When the formation of CH3CHCH* and H* from CH3CHCH2* on the Mo/N-terminated β-Mo2N(001) slab is calculated with r2SCAN+rVV10//rev-vdW-DF2 (remark: not checked against measurements), the Δ_rE for separately adsorbed species is -0.07 eV.
When Sn on In's site next to a vacancy of Zn in InGaZnO4 (P2/m) (Ga and Zn ordered in rows, charge 0, spin 1/2, on the In site with 6 O at a mean 2.19 Å, about C1 symmetry, nucleus: Sn with 6 O at 2.02 to 2.15 Å, part of the defect, 4.66 Å from the atom with the most spin) is calculated with HSE06 (remark: this charge is never the stable one), the Voronoi spin population of the atom is 0.000 electrons.
We ran a collision-limit estimate on r2SCAN-D4//PBE0-D3(BJ) on the gas-phase reaction Bi(NiPr2)3 → Bi(NiPr2)2 + NiPr2 (remark: not checked against measurements) and found that its log₁₀ of the upper-bound high-pressure-limit rate coefficient in s⁻¹ at 200 °C is 7.4, its log₁₀ of the upper-bound high-pressure-limit rate coefficient in s⁻¹ at 300 °C is 9.9 and its log₁₀ of the upper-bound high-pressure-limit rate coefficient in s⁻¹ at 400 °C is 11.6.
When an O atom (neighbours Ga at 1.86 Å (which has 3 O), Zn at 2.00 Å (4 O), Zn at 2.10 Å (5 O), In at 2.19 Å (5 O); 2.54 Å from the defect) at an O vacancy (charge +1; the missing O was bonded to 2 Ga and 1 Zn; nearest metals Ga at 1.8 Å, Ga at 1.8 Å, Zn at 2.1 Å, Ga at 2.9 Å and Zn at 3.5 Å) in amorphous indium gallium zinc oxide with an atomic ratio of In:Ga:Zn = 1:3:2 is calculated with LAK on r2SCAN geometries (remark: a learned potential made the glass; this form is never the stable one in HSE06), the local s spin magnetization inside the PAW sphere is 0.004 electrons and the p-projected spin density integrated over the atomic PAW sphere is 0.075 electrons.
We ran transition-state theory on optB88-vdW//r2SCAN+rVV10 (no better than guessing on published processes) on the initial uptake of bis(ethylcyclopentadienyl)ruthenium after the inhibitor bis(dimethylamino)dimethylsilane (100 Pa; a layer with a one-molecule gap in each cell wherever it stays) on bare Ru(0001) versus amorphous SiO2 with 4.1 OH per nm² (precursor at 10 Pa) (remark: r2SCAN+rVV10 missed its lab check on sticking probabilities; first steps on ideal surfaces, not a film's selectivity; one patch of a glass that a learned potential made; the slab has a lower form; this approach missed its lab check on selectivity; uptake on Ru(0001) may be too high; uptake on SiO2 may be too high) and found that its log10 of the uptake rate ratio of Ru(0001) to SiO2 at 250 °C is 19.7 and its log10 of the uptake rate ratio of Ru(0001) to SiO2 at 350 °C is 17.0.
When O on C's site next to a vacancy of C in C (Fd-3m) (charge -2, spin 1, about Cs symmetry, nucleus: O with 2 C at 1.40 Å, part of the defect, 2.39 Å from the atom with the most spin) is calculated with HSE06, the ¹⁷O Fermi contact term is -0.11 MHz, the ¹⁷O axial hyperfine parameter b with A∥ = a + 2b is -0.91 MHz, the oxygen-17 quadrupole coupling constant (QCC) is -13.3 MHz, the nuclear quadrupole coupling asymmetry η is 0.86, the Voronoi spin population of the atom is 0.022 electrons and the p-projected spin magnetization within the atom's PAW sphere is 0.009 electrons.
We ran r2SCAN+rVV10 on tetragonal (P42/nmc) Hf0.5Zr0.5O2 with Ca on 3.12% of the cation sites and compensating vacancies on 1.56% of the O sites (clamped to the polar phase's (001) plane at -1% biaxial strain, in its own lowest orientation, one quasi-random Zr16Hf15CaO63 cell) and found that its cell volume normalised by the number of cation sites is 33.07 Å3 and its average in-plane normal stress, (σ_1 + σ_2)/2, tension positive is -3.1 GPa.
When an isolated pair of neutral As and Bi atoms (lowest electronic state found, relative to the separate atoms) is calculated with scalar-relativistic Hartree-Fock (remark: not checked against measurements; lacks spin-orbit coupling, which matters here), the pair potential V(r) at r = 1.1 Å is 154.4 eV, the pair potential V(r) at r = 1.2 Å is 100.5 eV, the pair potential V(r) at r = 1.3 Å is 66.39 eV, the pair potential V(r) at r = 1.4 Å is 44.12 eV, the pair potential V(r) at r = 1.5 Å is 29.23 eV and the pair potential V(r) at r = 1.6 Å is 19.11 eV.
When the reaction O-H* + HfI4 → O-HfI3* + HI at a full inhibitor layer of trimethoxy(propyl)silane (bound by Si(nPr)(OMe)3 + H* → SiC5H13O2* + CH4O; 2.5 per nm²) on a-HfO2 slab with 6.7 surface OH per nm² (supercell area of 1.19 nm²) is calculated with rev-vdW-DF2//r2SCAN+rVV10 (remark: not checked against measurements; one patch of a glass that a learned potential made), the reaction energy to the adsorbed products, relative to the separated reactants is -0.49 eV.
We ran rev-vdW-DF2//r2SCAN+rVV10 on the reaction CoCp(CO)2 → Co(C5H5)(CO)* + CO* (dissociative adsorption) on bare Mo(110) (1.12 nm² cell) (remark: not checked against measurements) and found that its pre-reaction adsorption energy, negative when bound is -4.11 eV, its reaction energy from separated reactants to product is -4.18 eV and its reaction energy at the most stable site found, from separated reactants to product is -4.46 eV.
When the reaction Zn(C2H5)(acac)* → Zn(acac)* + C2H5* on Cu(111) (acac: acetylacetonate) is calculated with harmonic transition-state theory on r2SCAN+rVV10//rev-vdW-DF2 (remark: the same calculation in rev-vdW-DF2 missed its lab check on barriers), the log10 of the forward rate constant in s⁻¹ at 200 °C is 9.3, the log10 of the forward rate constant in s⁻¹ at 300 °C is 9.9, the log10 of the forward rate constant in s⁻¹ at 400 °C is 10.3, the log10 of the reverse rate constant in s⁻¹ at 300 °C, per site at unit coverages is 10.0 and the common logarithm of the reaction probability per molecule striking the surface from the gas at 300 °C is 0.0.
We ran RPBE//rev-vdW-DF2 on *AlI3 → *AlI2 + *I on the Al/Rh-terminated RhAl(110) facet (remark: it probably has a faster way to split; no saddle, as the path falls straight to the products; the top lies below the separated reactants or products) and found that its E_max(proposed path) − E(adsorbed reactant) is -0.25 eV and its maximum energy along the proposed reaction path, relative to the gas-phase reactant is -1.84 eV.
We ran r2SCAN+rVV10+SOC on interstitial vanadium inside the layer in free-standing monolayer 2H-MoS2 (remark: the same atoms are lower as another defect; such values missed their lab check) and found that its ε(+1/0) − E_v is 0.29 eV, its E_c − ε(+1/0) is 1.44 eV, its (+1/0) charge transition level relative to the vacuum level is -5.84 eV, its ε(0/−1) − E_v is 1.16 eV, its E_c − ε(0/−1) is 0.57 eV and its (0/-1) charge transition level relative to the vacuum level is -4.97 eV.
When the gas-phase dissociation TaO(NH2)3 → TaO(NH2)2 + NH2 is calculated with PBE0-D3(BJ)//ωB97X-D3(BJ) (remark: not checked against measurements), the bond cleavage energy at 0 K is 4.36 eV.
We ran r2SCAN on a H interstitial defect in tungsten (Pm-3n, #223) (lowest-energy site, H coordinated by 4 W) and found that its Bader charge on H is -0.55 e and its Bader atomic volume of hydrogen is 3.5 Å3.
When Sn on Ge's site in diamond-cubic Ge (Fd-3m) (neutral, 1e20 defects/cm³) is calculated with r2SCAN + T-matrix and Boltzmann transport (remark: this method missed its lab check), the reduction in lattice thermal conductivity at room temperature is 19 % and the 300 K thermal resistivity rise due to defects is 3.9 m K/kW.